DFT results

Compound; Symmetry; Functional; Reflectance (λ = 450 nm) [%]; Reflectance (λ = 550 nm) [%]; Reflectance (λ = 633 nm) [%]; Reflectance (λ = 650 nm) [%]
HfMoIr6; P4/mmm, tetragonal; r²SCAN; 62; 65; 63; 63
V2WCr; Fm-3m; r²SCAN; 57; 58; 58; 58
VWCo6; P-6m2, hexagonal; r²SCAN; 68; 69; 67; 67
BiSc8S4; I4/m, tetragonal; r²SCAN; 37; 46; 52; 52
Sr2GaAl; P21/m; r²SCAN; 42; 45; 45; 45
Ca2Zn2Al; Immm; r²SCAN; 58; 68; 70; 70
Sr3ZnAl3Ge2; P-62m, hexagonal; r²SCAN; 58; 58; 58; 58
NiRhPt2; I4/mmm; r²SCAN; 68; 75; 74; 74
gamma-Rh2Zn11; -; r²SCAN; 57; 56; 59; 59
Cu8ZnIn2; Immm, orthorhombic; r²SCAN; 54; 71; 84; 86
As16Te3; R-3m, rhombohedral; r²SCAN+rVV10; 65; 61; 60; 60
La2Pd3Zn2; Cmcm, orthorhombic; r²SCAN; 47; 48; 53; 55